Calculated properties

Task: estimate the r2SCAN meta-GGA result for an O atom (bonded to 1 In and 3 Zn; 3.32 Å from the defect) at an O vacancy with one H 2.6 Å away (charge -1; as H on metal; the missing O was bonded to 2 In and 1 Zn; the metals nearest to the vacant site are Zn at 1.7 Å, In at 1.7 Å, In at 1.9 Å, In at 3.2 Å and Zn at 3.7 Å) in amorphous oxide of In and Zn in the atomic ratio 1:2 (remark: such values missed their lab check; a learned potential made the glass; metals trap two of the electrons, and in HSE06 such forms are almost never as stable as charge +1).
Answer: quadrupole coupling C_Q of ¹⁷O -2.89 MHz and field-gradient asymmetry η 0.54